{"formula": "TaV2ReS8", "sg": "#10", "case": "at the lattice parameters of TaW2ReS8", "xc": "r2SCAN+D3(BJ)", "mean distance to the closest neighbouring atom [angstrom]": 2.368, "average nearest-neighbor distance at the 6-coordinate V site [angstrom]": 2.360}
{"formula": "ordered PbS0.5Se0.5", "sg": "#166", "case": "+4.5% strain along the [0001] axis, no transverse cell relaxation", "xc": "PBE", "mean distance to the closest neighbouring atom [angstrom]": 3.079, "shortest Pb–X distance (X in the first shell) [angstrom]": 3.059, "longest Pb bond length in the first coordination shell [angstrom]": 3.138}
{"formula": "GeSi2O6", "sg": "#5", "case": "(001) in-plane biaxial strain of +2.4%, no out-of-plane cell relaxation", "xc": "PBEsol", "mean distance to the closest neighbouring atom [angstrom]": 1.636, "shortest Ge–X distance (X in the first shell) [angstrom]": 1.741, "longest Ge bond length in the first coordination shell [angstrom]": 1.742}
{"formula": "ordered Ge0.5Si2.5N4", "sg": "#6", "case": "(001) in-plane biaxial strain of +3%, no out-of-plane cell relaxation", "xc": "PBEsol", "mean distance to the closest neighbouring atom [angstrom]": 1.769, "shortest N–X distance (X in the first shell) [angstrom]": 1.739, "longest N bond length in the first coordination shell [angstrom]": 1.868}
{"formula": "Sn4S3Te5", "sg": "Pm", "case": "on the lattice of W4S3Te5", "xc": "r2SCAN+D3(BJ)", "mean distance to the closest neighbouring atom [angstrom]": 2.616, "average nearest-neighbor distance at the 8-coordinate Sn site [angstrom]": 3.014}
{"formula": "Fe2Pt2PdNi", "sg": "#8", "case": "+3.6% strain along the [100] axis, no transverse cell relaxation", "xc": "LDA", "mean distance to the closest neighbouring atom [angstrom]": 2.597, "shortest Pt–X distance (X in the first shell) [angstrom]": 2.592, "longest Pt bond length in the first coordination shell [angstrom]": 2.721}
{"formula": "CoNiTe2", "sg": "P-3m1", "case": "+2% uniaxial strain along [0001], other dimensions held", "xc": "PBE", "mean distance to the closest neighbouring atom [angstrom]": 2.646, "shortest Co–X distance (X in the first shell) [angstrom]": 2.630, "longest Co bond length in the first coordination shell [angstrom]": 2.697}
{"formula": "Y2Mn2O7", "sg": "#227", "case": "(001) in-plane biaxial strain of +1.5%, no out-of-plane cell relaxation", "xc": "PBEsol", "mean distance to the closest neighbouring atom [angstrom]": 1.986, "shortest Y–X distance (X in the first shell) [angstrom]": 2.155, "longest Y bond length in the first coordination shell [angstrom]": 2.155}